Computed values

HSE06 hybrid DFT run on SmTl9Te6 (space group I4/m, No. 87) (remark: 4f levels left out) finished: computed least direct gap = 1.08 eV
HSE06 hybrid DFT run on VSiO3 (space group C2/c, No. 15) finished: computed least direct gap = 3.48 eV, density = 4.02 g/cm³, energy above competing phases = 30 meV/atom
HSE06 hybrid DFT run on ZrHf2N4 (space group Pnma, No. 62) finished: computed least direct gap = 1.99 eV, computed band gap with spin-orbit coupling = 1.99 eV
HSE06 hybrid DFT run on Zn2CdMg2Se5 (space group Imm2, No. 44) finished: computed least direct gap = 2.43 eV, computed band gap with spin-orbit coupling = 2.35 eV
HSE06 hybrid DFT run on SnHfSrBaO6 (space group F-43m, No. 216) finished: computed least direct gap = 5.81 eV
HSE06 hybrid DFT run on AlFeO4 (space group P21/c, No. 14) finished: computed least direct gap = 1.07 eV
HSE06 hybrid DFT run on β-Y2Si2O7 (space group C2/m, No. 12) finished: computed least direct gap = 6.62 eV, density = 4.01 g/cm³, energy above competing phases = -21 meV/atom [experiment: density = 4.02 g/cm³ (β, theoretical (X-ray) density)]
r²SCAN+rVV10 run on Bi4Se3S3 (space group Pmc21, No. 26) finished: computed least direct gap = 1.38 eV